Calculated properties

According to r2SCAN meta-GGA, Li3Co4NbO8 (C2/m) has a largest local magnetic moment (spin contribution) of 2.650 μB.
At the r2SCAN meta-GGA level, Mn2SbO4 (P-1) shows a largest local magnetic moment (spin contribution) of 4.510 μB.